{"formula": "amorphous SiO2 with 4.1×10¹⁴ OH/cm²", "case": "reaction O-H* + MoOCl4 → O-MoOCl3* + HCl at a full inhibitor layer of acetic acid (bound by AcOH + OH* → C2H3O2* + H2O; 3.4 per nm²), less one molecule per cell,, 1.45 nm² cell, gas at 10 Pa", "xc": "transition-state theory on rev-vdW-DF2//r²SCAN+rVV10", "remark": "not checked against measurements; one patch of a glass that a learned potential made; the slab has a lower form; with estimated vibrations", "log10 of the net turnover frequency in s⁻¹ at 250 °C, neglecting competing reactions": -3.0, "log10 of the net turnover frequency in s⁻¹ at 400 °C, neglecting competing reactions": -2.4, "log10 of the net turnover frequency in s⁻¹ at 550 °C, neglecting competing reactions": -2.0}